Relaxed structures from a DFT study of a neutral Si atom on Al's site in clean AlAs(001)-c(4×4)β

They can include metastable forms and reference structures, such as a clean host or a free molecule. Learned potentials proposed many of the starting structures, and made any amorphous part.

A slab (Al47As62H12Si), relaxed in r2SCAN+rVV10 with the first 28 atoms held:
122
Lattice="11.331 0 0 0 11.331 0 0 0 32.5" pbc="T T F"
H 3.426 0.594 6
H 9.092 0.594 6
H 5.072 2.239 6
H 10.737 2.239 6
H 0.594 3.426 6
H 6.259 3.426 6
H 3.426 6.259 6
H 9.092 6.259 6
H 5.072 7.904 6
H 10.737 7.904 6
H 0.594 9.092 6
H 6.259 9.092 6
As 4.249 1.416 6.994
As 9.915 1.416 6.994
As 1.416 4.249 6.994
As 7.082 4.249 6.994
As 4.249 7.082 6.994
As 9.915 7.082 6.994
As 1.416 9.915 6.994
As 7.082 9.915 6.994
Al 0 0 8.41
Al 5.665 0 8.41
Al 2.833 2.833 8.41
Al 8.498 2.833 8.41
Al 0 5.665 8.41
Al 5.665 5.665 8.41
Al 2.833 8.498 8.41
Al 8.498 8.498 8.41
As 1.43 1.381 9.825
As 7.095 1.382 9.829
As 4.214 4.262 9.83
As 9.879 4.263 9.825
As 1.429 7.047 9.829
As 7.096 7.046 9.824
As 4.213 9.929 9.825
As 9.88 9.928 9.83
Al 5.636 2.803 11.22
Al 11.302 2.804 11.21
Al 5.637 8.469 11.208
Al 11.304 8.47 11.22
Al 2.772 5.606 11.279
Al 8.438 5.605 11.274
Al 2.772 11.271 11.273
Al 8.437 11.271 11.279
As 4.212 1.379 12.645
As 9.884 1.387 12.64
As 9.879 7.046 12.643
As 4.22 7.053 12.639
As 1.357 4.191 12.679
As 7.029 4.196 12.682
As 1.365 9.863 12.683
As 7.022 9.855 12.678
Al 2.79 2.78 14.078
Al 8.469 2.787 14.078
Al 5.619 5.635 14.075
Al 11.278 5.624 14.078
Al 8.458 8.447 14.075
Al 2.808 8.456 14.078
Al 5.609 11.284 14.078
Al 11.285 11.302 14.078
As 1.376 1.371 15.508
As 7.043 1.364 15.474
As 4.2 4.214 15.478
As 9.87 4.209 15.512
As 1.384 7.035 15.474
As 7.042 7.037 15.505
As 4.205 9.873 15.52
As 9.864 9.879 15.478
Al 5.619 2.782 16.871
Al 11.291 2.79 16.931
Al 2.785 5.622 16.902
Al 8.451 5.624 16.931
Al 5.631 8.451 16.933
Al 11.3 8.463 16.87
Al 2.783 11.289 16.942
Al 8.451 11.289 16.902
As 4.218 1.404 18.32
As 9.861 1.359 18.332
As 1.387 4.216 18.336
As 7.02 4.175 18.312
As 4.196 7.025 18.337
As 9.903 7.059 18.308
As 1.342 9.859 18.325
As 7.053 9.882 18.342
Al 8.419 2.759 19.737
Al 5.565 5.536 19.729
Al 11.318 5.661 19.736
Al 2.764 8.449 19.739
Al 8.546 8.514 19.73
Al 5.626 11.316 19.738
Al 2.804 2.805 19.768
Al 11.269 11.274 19.768
As 7.081 7 21.002
As 1.36 1.384 21.097
As 9.901 4.179 21.105
As 4.138 9.94 21.08
As 7.043 1.362 21.214
As 1.386 7.032 21.215
As 4.189 4.198 21.276
As 9.881 9.89 21.281
Si 8.474 5.61 22.313
Al 5.605 8.476 22.317
Al 2.74 0.005 22.605
Al 0.004 2.744 22.622
Al 8.531 0.089 22.714
Al 5.535 2.647 22.663
Al 2.659 5.54 22.712
Al 0.098 8.535 22.667
As 7.185 4.329 23.812
As 9.755 6.889 23.821
As 4.275 7.165 23.848
As 6.906 9.81 23.853
As 10.072 1.335 24.159
As 4.01 1.427 24.152
As 1.426 3.99 24.159
As 1.328 10.056 24.152
As 8.99 3.284 25.223
As 10.807 5.082 25.219
As 6.13 6.174 25.199
As 7.905 7.959 25.197
As 3.271 8.986 25.26
As 5.085 10.812 25.258

A slab (Al47As62H12Si), relaxed in r2SCAN+rVV10 with the first 28 atoms held:
122
Lattice="11.331 0 0 0 11.331 0 0 0 32.5" pbc="T T F"
H 3.426 0.594 6
H 9.092 0.594 6
H 5.072 2.239 6
H 10.737 2.239 6
H 0.594 3.426 6
H 6.259 3.426 6
H 3.426 6.259 6
H 9.092 6.259 6
H 5.072 7.904 6
H 10.737 7.904 6
H 0.594 9.092 6
H 6.259 9.092 6
As 4.249 1.416 6.994
As 9.915 1.416 6.994
As 1.416 4.249 6.994
As 7.082 4.249 6.994
As 4.249 7.082 6.994
As 9.915 7.082 6.994
As 1.416 9.915 6.994
As 7.082 9.915 6.994
Al 0 0 8.41
Al 5.665 0 8.41
Al 2.833 2.833 8.41
Al 8.498 2.833 8.41
Al 0 5.665 8.41
Al 5.665 5.665 8.41
Al 2.833 8.498 8.41
Al 8.498 8.498 8.41
As 1.43 1.381 9.824
As 7.094 1.382 9.83
As 4.215 4.261 9.831
As 9.88 4.262 9.824
As 1.429 7.047 9.83
As 7.096 7.047 9.823
As 4.213 9.929 9.824
As 9.88 9.928 9.831
Al 5.637 2.804 11.223
Al 11.303 2.804 11.209
Al 5.637 8.47 11.207
Al 11.303 8.469 11.221
Al 2.772 5.605 11.28
Al 8.438 5.606 11.27
Al 2.771 11.271 11.272
Al 8.437 11.271 11.28
As 4.211 1.377 12.644
As 9.885 1.387 12.64
As 9.876 7.043 12.643
As 4.22 7.054 12.639
As 1.357 4.19 12.68
As 7.033 4.2 12.682
As 1.365 9.864 12.683
As 7.021 9.854 12.678
Al 2.789 2.777 14.078
Al 8.475 2.793 14.078
Al 5.624 5.641 14.075
Al 11.274 5.621 14.078
Al 8.454 8.443 14.076
Al 2.807 8.455 14.078
Al 5.607 11.282 14.078
Al 11.285 11.301 14.078
As 1.372 1.373 15.512
As 7.044 1.369 15.463
As 4.204 4.215 15.469
As 9.875 4.208 15.523
As 1.377 7.035 15.47
As 7.041 7.04 15.516
As 4.205 9.869 15.523
As 9.865 9.873 15.474
Al 5.627 2.79 16.862
Al 11.297 2.79 16.95
Al 2.784 5.62 16.885
Al 8.457 5.629 16.94
Al 5.627 8.453 16.949
Al 11.291 8.455 16.876
Al 2.776 11.282 16.938
Al 8.452 11.291 16.883
As 9.854 1.341 18.329
As 4.218 1.409 18.301
As 1.41 4.226 18.341
As 7.023 4.174 18.314
As 4.174 7.014 18.336
As 9.905 7.056 18.326
As 1.336 9.854 18.326
As 7.06 9.906 18.337
Al 8.459 2.785 19.732
Al 5.587 5.563 19.722
Al 2.744 8.436 19.744
Al 8.521 8.512 19.732
Al 5.606 11.321 19.721
Al 2.808 2.786 19.762
Al 11.318 5.638 19.756
Al 11.265 11.265 19.773
As 7.047 7.031 20.976
As 1.365 1.379 21.094
As 9.94 4.141 21.092
As 4.128 9.945 21.059
As 7.026 1.388 21.22
As 1.377 7.032 21.245
As 4.216 4.176 21.305
As 9.876 9.883 21.287
Al 8.453 5.588 22.319
Al 5.593 8.467 22.263
Al 2.755 0.009 22.561
Si 5.595 2.692 22.629
Al 11.329 2.748 22.601
Al 8.545 0.084 22.729
Al 0.088 8.543 22.738
Al 2.633 5.54 22.764
As 7.09 4.235 23.834
As 4.257 7.198 23.835
As 6.924 9.771 23.811
As 9.752 6.918 23.883
As 4.1 1.487 24.042
As 10.097 1.31 24.153
As 1.372 4.004 24.191
As 1.359 10.124 24.16
As 8.943 3.194 25.233
As 6.02 6.194 25.222
As 7.845 7.945 25.247
As 3.319 9.041 25.245
As 5.169 10.828 25.21
As 10.731 5.054 25.272

A slab (Al47As62H12Si, net moment 1 μB), relaxed in r2SCAN+rVV10 with the first 28 atoms held:
122
Lattice="11.331 0 0 0 11.331 0 0 0 32.5" pbc="T T F"
H 3.426 0.594 6
H 9.092 0.594 6
H 5.072 2.239 6
H 10.737 2.239 6
H 0.594 3.426 6
H 6.259 3.426 6
H 3.426 6.259 6
H 9.092 6.259 6
H 5.072 7.904 6
H 10.737 7.904 6
H 0.594 9.092 6
H 6.259 9.092 6
As 4.249 1.416 6.994
As 9.915 1.416 6.994
As 1.416 4.249 6.994
As 7.082 4.249 6.994
As 4.249 7.082 6.994
As 9.915 7.082 6.994
As 1.416 9.915 6.994
As 7.082 9.915 6.994
Al 0 0 8.41
Al 5.665 0 8.41
Al 2.833 2.833 8.41
Al 8.498 2.833 8.41
Al 0 5.665 8.41
Al 5.665 5.665 8.41
Al 2.833 8.498 8.41
Al 8.498 8.498 8.41
As 1.43 1.381 9.825
As 7.095 1.382 9.829
As 4.215 4.261 9.831
As 9.879 4.263 9.824
As 1.43 7.047 9.829
As 7.095 7.047 9.824
As 4.214 9.928 9.824
As 9.88 9.928 9.831
Al 5.638 2.802 11.221
Al 11.302 2.805 11.21
Al 5.636 8.47 11.208
Al 11.304 8.469 11.22
Al 2.772 5.605 11.28
Al 8.438 5.605 11.271
Al 2.772 11.27 11.272
Al 8.437 11.272 11.28
As 4.213 1.376 12.643
As 9.883 1.389 12.642
As 9.877 7.044 12.641
As 4.22 7.053 12.64
As 1.355 4.192 12.68
As 7.033 4.197 12.682
As 1.367 9.862 12.683
As 7.021 9.856 12.678
Al 2.79 2.777 14.073
Al 8.473 2.794 14.082
Al 5.622 5.636 14.074
Al 11.273 5.624 14.08
Al 8.456 8.445 14.073
Al 2.806 8.453 14.081
Al 5.609 11.282 14.08
Al 11.285 11.302 14.075
As 1.374 1.373 15.505
As 7.042 1.37 15.471
As 4.199 4.213 15.469
As 9.874 4.211 15.525
As 1.375 7.037 15.476
As 7.045 7.036 15.506
As 4.207 9.868 15.524
As 9.868 9.874 15.472
Al 5.62 2.791 16.867
Al 11.303 2.792 16.944
Al 2.775 5.612 16.89
Al 8.457 5.635 16.943
Al 5.631 8.44 16.94
Al 11.292 8.463 16.883
Al 2.776 11.286 16.933
Al 8.458 11.292 16.884
As 9.867 1.347 18.324
As 4.204 1.412 18.307
As 7.015 4.184 18.311
As 4.175 7.004 18.327
As 9.91 7.06 18.333
As 1.338 9.867 18.331
As 7.069 9.887 18.322
As 1.403 4.218 18.356
Al 8.466 2.798 19.713
Al 5.572 5.556 19.733
Al 2.749 8.431 19.727
Al 8.528 8.514 19.743
Al 5.606 11.299 19.685
Al 2.8 2.783 19.789
Al 11.311 5.636 19.771
Al 11.278 11.287 19.784
As 7.042 7.027 20.973
As 4.133 9.935 21.043
As 7.034 1.365 21.142
As 9.904 4.167 21.112
As 1.351 1.4 21.153
As 1.403 7.024 21.238
As 4.219 4.153 21.332
As 9.895 9.898 21.288
Al 5.603 8.47 22.254
Al 8.366 5.553 22.369
Si 5.66 2.655 22.598
Al 11.288 2.799 22.637
Al 2.772 11.318 22.559
Al 8.567 0.151 22.68
Al 0.117 8.542 22.714
Al 2.648 5.549 22.787
As 6.957 9.834 23.738
As 9.7 6.998 23.813
As 6.952 4.254 23.889
As 4.308 7.212 23.868
As 4.17 1.431 24.01
As 10.013 1.398 24.185
As 1.277 4.12 24.236
As 1.406 10.078 24.163
As 8.841 3.29 25.23
As 5.224 10.829 25.202
As 10.627 5.183 25.274
As 7.897 8.137 25.277
As 3.354 9.028 25.258
As 6.043 6.53 25.464

A slab (Al47As62H12Si), relaxed in r2SCAN+rVV10 with the first 28 atoms held:
122
Lattice="11.331 0 0 0 11.331 0 0 0 32.5" pbc="T T F"
H 3.426 0.594 6
H 9.092 0.594 6
H 5.072 2.239 6
H 10.737 2.239 6
H 0.594 3.426 6
H 6.259 3.426 6
H 3.426 6.259 6
H 9.092 6.259 6
H 5.072 7.904 6
H 10.737 7.904 6
H 0.594 9.092 6
H 6.259 9.092 6
As 4.249 1.416 6.994
As 9.915 1.416 6.994
As 1.416 4.249 6.994
As 7.082 4.249 6.994
As 4.249 7.082 6.994
As 9.915 7.082 6.994
As 1.416 9.915 6.994
As 7.082 9.915 6.994
Al 0 0 8.41
Al 5.665 0 8.41
Al 2.833 2.833 8.41
Al 8.498 2.833 8.41
Al 0 5.665 8.41
Al 5.665 5.665 8.41
Al 2.833 8.498 8.41
Al 8.498 8.498 8.41
As 1.43 1.381 9.825
As 7.095 1.382 9.829
As 4.214 4.262 9.83
As 9.88 4.262 9.825
As 1.429 7.047 9.829
As 7.095 7.047 9.824
As 4.213 9.929 9.825
As 9.88 9.928 9.83
Al 5.638 2.805 11.219
Al 11.303 2.803 11.211
Al 5.636 8.47 11.209
Al 11.302 8.468 11.219
Al 2.772 5.606 11.279
Al 8.438 5.605 11.271
Al 2.772 11.271 11.274
Al 8.438 11.271 11.28
As 4.214 1.38 12.643
As 9.885 1.386 12.641
As 9.877 7.044 12.642
As 4.219 7.053 12.64
As 1.358 4.191 12.68
As 7.032 4.198 12.681
As 1.364 9.861 12.682
As 7.022 9.856 12.679
Al 2.795 2.781 14.078
Al 8.472 2.792 14.078
Al 5.623 5.639 14.076
Al 11.273 5.621 14.078
Al 8.454 8.442 14.076
Al 2.803 8.453 14.078
Al 5.612 11.289 14.078
Al 11.284 11.298 14.078
As 1.376 1.371 15.503
As 7.048 1.371 15.473
As 4.207 4.216 15.477
As 9.869 4.209 15.519
As 1.377 7.031 15.474
As 7.041 7.037 15.513
As 4.203 9.876 15.513
As 9.862 9.872 15.477
Al 5.634 2.797 16.875
Al 11.296 2.786 16.932
Al 2.785 5.619 16.896
Al 8.45 5.623 16.945
Al 11.286 8.448 16.875
Al 5.624 8.458 16.931
Al 2.783 11.29 16.933
Al 8.455 11.289 16.895
As 9.871 1.347 18.329
As 4.221 1.409 18.308
As 1.4 4.207 18.335
As 7.026 4.178 18.335
As 4.181 7.034 18.329
As 9.899 7.052 18.33
As 1.338 9.857 18.314
As 7.045 9.898 18.334
Al 5.642 0.02 19.73
Al 8.457 2.762 19.747
Al 5.568 5.574 19.731
Al 11.314 5.623 19.747
Al 2.729 8.435 19.731
Al 8.506 8.509 19.731
Al 2.836 2.815 19.765
Al 11.26 11.244 19.765
As 7.033 7.045 20.992
As 1.393 1.354 21.112
As 9.96 4.119 21.097
As 4.129 9.949 21.068
As 7.048 1.376 21.221
As 1.371 7.03 21.221
As 4.188 4.219 21.279
As 9.858 9.89 21.279
Al 8.478 5.6 22.311
Al 5.608 8.471 22.342
Si 2.762 11.316 22.485
Al 8.526 0.096 22.727
Al 0.006 2.743 22.653
Al 5.551 2.682 22.662
Al 2.651 5.551 22.727
Al 0.065 8.528 22.662
As 7.149 4.282 23.861
As 9.796 6.93 23.861
As 4.29 7.149 23.877
As 6.929 9.788 23.879
As 3.932 1.345 24.02
As 1.403 10.144 24.02
As 10.062 1.334 24.183
As 1.413 4.017 24.184
As 6.155 6.13 25.246
As 7.949 7.924 25.247
As 3.27 9.011 25.22
As 5.067 10.809 25.22
As 8.975 3.283 25.27
As 10.796 5.105 25.27

A slab (Al47As62H12Si), relaxed in r2SCAN+rVV10 with the first 28 atoms held:
122
Lattice="11.331 0 0 0 11.331 0 0 0 32.5" pbc="T T F"
H 3.426 0.594 6
H 9.092 0.594 6
H 5.072 2.239 6
H 10.737 2.239 6
H 0.594 3.426 6
H 6.259 3.426 6
H 3.426 6.259 6
H 9.092 6.259 6
H 5.072 7.904 6
H 10.737 7.904 6
H 0.594 9.092 6
H 6.259 9.092 6
As 4.249 1.416 6.994
As 9.915 1.416 6.994
As 1.416 4.249 6.994
As 7.082 4.249 6.994
As 4.249 7.082 6.994
As 9.915 7.082 6.994
As 1.416 9.915 6.994
As 7.082 9.915 6.994
Al 0 0 8.41
Al 5.665 0 8.41
Al 2.833 2.833 8.41
Al 8.498 2.833 8.41
Al 0 5.665 8.41
Al 5.665 5.665 8.41
Al 2.833 8.498 8.41
Al 8.498 8.498 8.41
As 1.43 1.382 9.825
As 7.095 1.381 9.828
As 4.213 4.261 9.831
As 9.881 4.262 9.823
As 1.43 7.047 9.828
As 7.096 7.048 9.825
As 4.214 9.929 9.823
As 9.88 9.928 9.831
Al 5.635 2.8 11.22
Al 11.301 2.804 11.211
Al 5.638 8.474 11.209
Al 11.305 8.469 11.22
Al 2.769 5.604 11.28
Al 8.442 5.607 11.27
Al 2.772 11.27 11.272
Al 8.438 11.273 11.28
As 4.213 1.373 12.646
As 9.884 1.388 12.642
As 9.883 7.042 12.645
As 4.22 7.054 12.634
As 1.351 4.191 12.685
As 7.032 4.198 12.673
As 1.367 9.862 12.682
As 7.021 9.861 12.683
Al 2.785 2.772 14.073
Al 8.467 2.794 14.075
Al 5.624 5.638 14.063
Al 11.273 5.622 14.093
Al 8.462 8.449 14.07
Al 2.808 8.453 14.075
Al 5.609 11.287 14.093
Al 11.287 11.3 14.076
As 1.374 1.369 15.508
As 7.043 1.385 15.48
As 4.207 4.213 15.457
As 9.854 4.209 15.528
As 1.391 7.037 15.48
As 7.043 7.037 15.497
As 4.204 9.859 15.528
As 9.868 9.874 15.473
Al 5.598 2.791 16.877
Al 11.287 2.785 16.935
Al 2.787 5.594 16.884
Al 8.451 5.652 16.943
Al 5.656 8.454 16.937
Al 11.297 8.459 16.878
Al 2.781 11.283 16.942
Al 8.455 11.292 16.885
As 4.222 1.395 18.311
As 9.848 1.355 18.317
As 1.393 4.219 18.317
As 9.907 7.057 18.321
As 1.353 9.845 18.321
As 7.054 9.905 18.327
As 6.989 4.209 18.355
As 4.211 6.991 18.35
Al 2.81 2.808 19.735
Si 5.576 5.577 19.718
Al 11.322 5.636 19.749
Al 8.513 8.511 19.712
Al 5.634 11.324 19.748
Al 8.45 2.754 19.777
Al 2.756 8.448 19.777
Al 11.268 11.269 19.767
As 7 6.998 20.956
As 1.383 1.382 21.076
As 9.955 4.134 21.077
As 4.133 9.956 21.077
As 7.044 1.367 21.223
As 4.239 4.24 21.212
As 1.367 7.043 21.224
As 9.873 9.873 21.269
Al 8.471 5.571 22.308
Al 5.572 8.471 22.305
Al 2.741 0.019 22.599
Al 0.02 2.742 22.598
Al 8.545 0.084 22.715
Al 5.577 2.677 22.704
Al 2.676 5.576 22.705
Al 0.084 8.545 22.714
As 9.772 6.937 23.824
As 6.936 9.772 23.823
As 7.155 4.293 23.871
As 4.293 7.156 23.869
As 10.088 1.336 24.147
As 3.995 1.457 24.121
As 1.457 3.995 24.122
As 1.336 10.088 24.148
As 9.011 3.288 25.243
As 10.82 5.112 25.198
As 6.148 6.15 25.239
As 7.942 7.945 25.224
As 3.288 9.011 25.242
As 5.111 10.82 25.198

A slab (Al47As62H12Si), relaxed in r2SCAN+rVV10 with the first 28 atoms held:
122
Lattice="11.331 0 0 0 11.331 0 0 0 32.5" pbc="T T F"
H 3.426 0.594 6
H 9.092 0.594 6
H 5.072 2.239 6
H 10.737 2.239 6
H 0.594 3.426 6
H 6.259 3.426 6
H 3.426 6.259 6
H 9.092 6.259 6
H 5.072 7.904 6
H 10.737 7.904 6
H 0.594 9.092 6
H 6.259 9.092 6
As 4.249 1.416 6.994
As 9.915 1.416 6.994
As 1.416 4.249 6.994
As 7.082 4.249 6.994
As 4.249 7.082 6.994
As 9.915 7.082 6.994
As 1.416 9.915 6.994
As 7.082 9.915 6.994
Al 0 0 8.41
Al 5.665 0 8.41
Al 2.833 2.833 8.41
Al 8.498 2.833 8.41
Al 0 5.665 8.41
Al 5.665 5.665 8.41
Al 2.833 8.498 8.41
Al 8.498 8.498 8.41
As 1.43 1.381 9.823
As 7.094 1.38 9.831
As 4.214 4.262 9.829
As 9.881 4.263 9.826
As 1.429 7.047 9.831
As 7.095 7.047 9.822
As 4.214 9.928 9.826
As 9.879 9.928 9.829
Al 5.634 2.802 11.22
Al 11.307 2.805 11.211
Al 5.637 8.468 11.209
Al 11.302 8.471 11.22
Al 2.774 5.605 11.281
Al 8.439 5.609 11.27
Al 2.77 11.271 11.272
Al 8.436 11.267 11.281
As 4.206 1.379 12.646
As 9.885 1.386 12.635
As 9.875 7.05 12.645
As 4.221 7.052 12.641
As 1.364 4.189 12.684
As 7.031 4.199 12.674
As 7.023 9.848 12.684
As 1.364 9.864 12.682
Al 2.793 2.779 14.094
Al 8.471 2.792 14.065
Al 5.625 5.634 14.074
Al 11.279 5.628 14.071
Al 8.455 8.442 14.092
Al 2.806 8.457 14.076
Al 5.601 11.279 14.073
Al 11.283 11.303 14.076
As 1.361 1.371 15.518
As 7.042 1.37 15.452
As 4.221 4.213 15.487
As 9.871 4.209 15.503
As 1.378 7.038 15.466
As 7.042 7.021 15.524
As 4.201 9.872 15.518
As 9.866 9.887 15.486
Al 5.63 2.761 16.877
Al 11.294 2.817 16.936
Al 2.786 5.625 16.885
Al 8.481 5.622 16.944
Al 5.623 8.448 16.937
Al 11.296 8.459 16.877
Al 2.778 11.287 16.943
Al 8.423 11.292 16.886
As 4.211 1.408 18.312
As 9.828 1.377 18.348
As 1.407 4.22 18.324
As 4.187 7.011 18.32
As 9.903 7.061 18.32
As 1.329 9.867 18.321
As 7.053 9.89 18.322
As 7.058 4.142 18.355
Si 8.453 2.76 19.73
Al 11.314 5.63 19.727
Al 2.755 8.442 19.739
Al 8.515 8.512 19.735
Al 5.63 11.324 19.711
Al 2.815 2.814 19.774
Al 5.56 5.563 19.762
Al 11.267 11.262 19.802
As 9.891 4.098 21.048
As 7.035 7.045 20.976
As 1.385 1.37 21.083
As 4.143 9.95 21.057
As 7.084 1.415 21.162
As 1.362 7.032 21.213
As 4.192 4.201 21.284
As 9.878 9.87 21.28
Al 8.43 5.595 22.315
Al 5.592 8.477 22.302
Al 11.325 2.696 22.592
Al 2.753 11.323 22.587
Al 8.563 0.094 22.706
Al 5.581 2.705 22.703
Al 2.658 5.561 22.716
Al 0.094 8.532 22.716
As 9.796 6.905 23.825
As 6.921 9.811 23.819
As 7.158 4.291 23.894
As 4.279 7.172 23.859
As 4.059 1.396 24.097
As 1.377 4.009 24.107
As 1.334 10.09 24.145
As 10.09 1.313 24.166
As 10.8 5.095 25.248
As 6.138 6.179 25.229
As 7.949 7.957 25.189
As 5.116 10.809 25.245
As 9 3.267 25.261
As 3.279 9.004 25.253

A slab (Al47As62H12Si), relaxed in r2SCAN+rVV10 with the first 28 atoms held:
122
Lattice="11.331 0 0 0 11.331 0 0 0 32.5" pbc="T T F"
H 3.426 0.594 6
H 9.092 0.594 6
H 5.072 2.239 6
H 10.737 2.239 6
H 0.594 3.426 6
H 6.259 3.426 6
H 3.426 6.259 6
H 9.092 6.259 6
H 5.072 7.904 6
H 10.737 7.904 6
H 0.594 9.092 6
H 6.259 9.092 6
As 4.249 1.416 6.994
As 9.915 1.416 6.994
As 1.416 4.249 6.994
As 7.082 4.249 6.994
As 4.249 7.082 6.994
As 9.915 7.082 6.994
As 1.416 9.915 6.994
As 7.082 9.915 6.994
Al 0 0 8.41
Al 5.665 0 8.41
Al 2.833 2.833 8.41
Al 8.498 2.833 8.41
Al 0 5.665 8.41
Al 5.665 5.665 8.41
Al 2.833 8.498 8.41
Al 8.498 8.498 8.41
As 1.428 1.38 9.826
As 7.095 1.381 9.829
As 4.215 4.263 9.831
As 9.88 4.262 9.823
As 1.43 7.047 9.829
As 7.095 7.047 9.825
As 4.213 9.928 9.823
As 9.88 9.928 9.831
Al 5.641 2.806 11.219
Al 11.299 2.802 11.211
Al 5.636 8.471 11.209
Al 11.303 8.468 11.22
Al 2.774 5.609 11.281
Al 8.439 5.605 11.27
Al 2.77 11.267 11.272
Al 8.436 11.271 11.281
As 4.213 1.378 12.636
As 9.878 1.388 12.646
As 9.878 7.042 12.641
As 4.219 7.059 12.645
As 1.357 4.191 12.675
As 7.037 4.198 12.684
As 1.366 9.857 12.685
As 7.021 9.856 12.68
Al 2.792 2.778 14.066
Al 8.47 2.791 14.093
Al 5.63 5.644 14.072
Al 11.276 5.62 14.075
Al 8.455 8.441 14.074
Al 2.805 8.456 14.093
Al 5.606 11.29 14.074
Al 11.28 11.294 14.073
As 1.377 1.371 15.494
As 7.027 1.37 15.48
As 4.207 4.212 15.46
As 9.884 4.21 15.527
As 1.376 7.021 15.48
As 7.044 7.039 15.513
As 4.205 9.89 15.527
As 9.864 9.87 15.472
Al 5.623 2.815 16.879
Al 11.295 2.762 16.935
Al 2.811 5.619 16.886
Al 8.457 5.625 16.943
Al 5.63 8.461 16.936
Al 11.29 8.452 16.877
Al 2.758 11.29 16.942
Al 8.448 11.286 16.884
As 9.854 1.345 18.314
As 4.188 1.435 18.35
As 7.032 4.173 18.322
As 4.176 7.034 18.316
As 9.914 7.043 18.319
As 1.342 9.851 18.32
As 7.042 9.912 18.325
As 1.434 4.186 18.355
Al 8.448 2.754 19.749
Al 5.561 5.562 19.697
Al 2.756 8.445 19.749
Al 8.513 8.51 19.723
Al 11.273 11.275 19.743
Si 2.802 2.8 19.753
Al 11.32 5.638 19.779
Al 5.636 11.322 19.779
As 7.029 7.027 20.959
As 1.415 1.414 21.06
As 9.933 4.141 21.077
As 4.14 9.934 21.077
As 7.051 1.371 21.227
As 4.151 4.151 21.213
As 1.372 7.05 21.227
As 9.888 9.889 21.253
Al 8.456 5.607 22.308
Al 5.608 8.457 22.306
Al 2.785 0.01 22.595
Al 0.011 2.786 22.594
Al 8.548 0.07 22.709
Al 5.541 2.633 22.707
Al 2.632 5.54 22.708
Al 0.07 8.547 22.708
As 7.125 4.286 23.835
As 9.771 6.933 23.847
As 4.287 7.125 23.832
As 6.934 9.771 23.847
As 10.125 1.309 24.113
As 1.309 10.123 24.114
As 4.008 1.414 24.163
As 1.414 4.006 24.164
As 8.992 3.24 25.2
As 10.777 5.084 25.241
As 6.121 6.123 25.22
As 7.924 7.926 25.235
As 3.241 8.99 25.2
As 5.084 10.777 25.241

A slab (Al47As62H12Si), relaxed in r2SCAN+rVV10 with the first 28 atoms held:
122
Lattice="11.331 0 0 0 11.331 0 0 0 32.5" pbc="T T F"
H 3.426 0.594 6
H 9.092 0.594 6
H 5.072 2.239 6
H 10.737 2.239 6
H 0.594 3.426 6
H 6.259 3.426 6
H 3.426 6.259 6
H 9.092 6.259 6
H 5.072 7.904 6
H 10.737 7.904 6
H 0.594 9.092 6
H 6.259 9.092 6
As 4.249 1.416 6.994
As 9.915 1.416 6.994
As 1.416 4.249 6.994
As 7.082 4.249 6.994
As 4.249 7.082 6.994
As 9.915 7.082 6.994
As 1.416 9.915 6.994
As 7.082 9.915 6.994
Al 0 0 8.41
Al 5.665 0 8.41
Al 2.833 2.833 8.41
Al 8.498 2.833 8.41
Al 0 5.665 8.41
Al 5.665 5.665 8.41
Al 2.833 8.498 8.41
Al 8.498 8.498 8.41
As 1.429 1.382 9.823
As 7.097 1.377 9.832
As 4.21 4.264 9.833
As 9.881 4.261 9.82
As 1.435 7.045 9.832
As 7.095 7.047 9.819
As 4.215 9.927 9.823
As 9.878 9.933 9.833
Al 5.631 2.797 11.214
Al 11.301 2.805 11.208
Al 5.639 8.467 11.206
Al 11.31 8.476 11.213
Al 2.772 5.605 11.296
Al 8.438 5.605 11.259
Al 2.772 11.271 11.269
Al 8.438 11.271 11.296
As 4.21 1.377 12.639
As 9.878 7.045 12.623
As 9.885 1.402 12.652
As 1.342 4.189 12.691
As 7.031 4.198 12.663
As 4.236 7.054 12.651
As 7.021 9.839 12.69
As 1.368 9.866 12.678
Al 2.787 2.774 14.078
Al 8.443 2.795 14.078
Al 5.626 5.609 14.076
Al 11.271 5.651 14.077
Al 8.485 8.44 14.075
Al 2.812 8.462 14.077
Al 5.604 11.281 14.077
Al 11.292 11.306 14.078
As 1.367 1.381 15.506
As 7.042 1.363 15.458
As 4.199 4.212 15.464
As 9.837 4.244 15.546
As 1.385 7.037 15.458
As 7.077 7.004 15.541
As 4.214 9.865 15.516
As 9.867 9.88 15.464
Al 5.629 2.791 16.851
Al 2.784 5.622 16.889
Si 8.45 5.621 16.938
Al 11.291 8.453 16.851
Al 8.452 11.289 16.889
Al 11.297 2.786 16.975
Al 5.626 8.457 16.975
Al 2.784 11.289 16.95
As 9.861 1.335 18.313
As 4.234 1.419 18.306
As 1.413 4.217 18.319
As 7.063 4.213 18.281
As 4.17 7.025 18.316
As 9.864 7.014 18.275
As 1.328 9.843 18.312
As 7.054 9.908 18.322
Al 8.479 2.757 19.75
Al 5.565 5.592 19.735
Al 11.318 5.6 19.75
Al 2.75 8.448 19.75
Al 8.487 8.511 19.735
Al 5.628 -0.001 19.75
Al 2.82 2.806 19.779
Al 11.27 11.26 19.779
As 7.04 7.037 20.983
As 1.378 1.368 21.078
As 9.944 4.134 21.088
As 4.131 9.947 21.063
As 7.037 1.393 21.196
As 1.354 7.041 21.196
As 4.214 4.197 21.257
As 9.881 9.864 21.257
Al 8.474 5.603 22.321
Al 5.596 8.482 22.305
Al 2.745 0.001 22.599
Al 0.015 2.733 22.604
Al 8.529 0.087 22.693
Al 5.552 2.666 22.716
Al 2.659 5.548 22.693
Al 0.081 8.527 22.716
As 4.28 7.156 23.838
As 6.921 9.797 23.839
As 7.155 4.287 23.858
As 9.79 6.923 23.856
As 10.076 1.321 24.134
As 4.004 1.415 24.139
As 1.426 4.002 24.135
As 1.331 10.074 24.141
As 8.99 3.269 25.239
As 10.808 5.087 25.237
As 6.138 6.146 25.217
As 7.934 7.941 25.218
As 3.276 8.981 25.236
As 5.097 10.802 25.237
